| compound | space group | method | remark | result |
|---|---|---|---|---|
| V₈Mn₁₂C₅ | Pmmm | DFT-r2SCAN | the magnetic order is undecided | largest atomic moment 3.79 μB; magnetisation 0.28 T; size of the spin polarisation at Fermi level 7 % |
| CaMn₂Fe₁₄O₂₄ | C2/m | r2SCAN+U | - | largest atomic moment 4.10 μB; magnetisation 1.00 T; lead of parallel spins over the best other order -182 meV per magnetic atom |
| La₂PNSe₄ | Cmme | r2SCAN+rVV10 | the magnetic order is undecided | largest atomic moment 0.06 μB; magnetisation 0.02 T; size of the spin polarisation at Fermi level 8 %; lead of parallel spins over the best other order 1 meV per magnetic atom |
| Cu₃GeO₅ | P-1 | DFT-r2SCAN | - | largest atomic moment 0.70 μB; magnetisation 0.03 T; lead of parallel spins over the best other order -47 meV per magnetic atom |
| Cr₃CoB₂ | Fmm2 | DFT-r2SCAN | the magnetic order is undecided | largest atomic moment 0.74 μB; magnetisation 0.00 T; size of the spin polarisation at Fermi level 0.00 %; lead of parallel spins over the best other order -2 meV per magnetic atom |
| La3Co4Ge4 | I4/mmm | DFT-r2SCAN | - | largest atomic moment 1.26 μB; magnetisation 0.00 T; size of the spin polarisation at Fermi level 0.00 %; lead of parallel spins over the best other order -27 meV per magnetic atom |
| Al2RhO5 | C2/c | DFT-r2SCAN | - | largest atomic moment 0.46 μB; magnetisation 0.00 T; lead of parallel spins over the best other order -24 meV per magnetic atom |
| SrMoAs₂ | I-42d | r2SCAN+rVV10 | - | largest atomic moment 1.47 μB; magnetisation 0.22 T; size of the spin polarisation at Fermi level 97 %; lead of parallel spins over the best other order 61 meV per magnetic atom |
| ScCoPdIn | P4/nmm | DFT-r2SCAN | the magnetic order is undecided | largest atomic moment 1.51 μB; magnetisation 0.00 T; size of the spin polarisation at Fermi level 0.00 %; lead of parallel spins over the best other order -3 meV per magnetic atom |
| Hf₂TiO₅ | P2₁/c | r2SCAN+U | - | largest atomic moment 1.12 μB; magnetisation 0.00 T |
| Ag2MnSe3S | P1 | r2SCAN+rVV10 | - | largest atomic moment 4.11 μB; magnetisation 0.03 T; size of the spin polarisation at Fermi level 2 %; lead of parallel spins over the best other order -191 meV per magnetic atom |
| W₂MnB₄ | Immm | DFT-PBEsol | - | largest atomic moment 1.74 μB; magnetisation 0.32 T; size of the spin polarisation at Fermi level 10 %; lead of parallel spins over the best other order 7 meV per magnetic atom |